Within LAK, a neutral tin-site vacancy (V(Sn)) in AgSn4 (C2/m) (30-atom supercell, Sn-rich conditions) (remark: doubtful: it includes the strain energy of another functional's geometry) is found to have a formation energy E_f of -0.60 eV.

A (110) film of PdSn (about 10 Å thick, with Si for the outermost Sn) was studied in HSE, where its vacuum work function equals 4.47 eV.